DFT results

transition-state theory on rev-vdW-DF2//r2SCAN+rVV10 (no better than guessing on published processes) predicts that the initial uptake of MoO2Cl2 after the inhibitor 3-hexyne (100 Pa; a full layer wherever it stays) on clean Mo(110) compared with amorphous Ta2O5 with an OH density of 4.7 nm⁻² (precursor at 10 Pa) (remark: this method missed its lab check on sticking probabilities; first steps on ideal surfaces, not a film's selectivity; one patch of a glass that a learned potential made; the slab has a lower form; this approach missed its lab check on selectivity; uptake on Mo(110) is rough; uptake on Ta2O5 may be too high) has a log10 of the uptake rate on Mo(110) over that on Ta2O5 (250 °C) of -7.7, a log10 of the uptake rate on Mo(110) over that on Ta2O5 (400 °C) of -7.0 and a log10 of the uptake rate on Mo(110) over that on Ta2O5 (550 °C) of -6.3.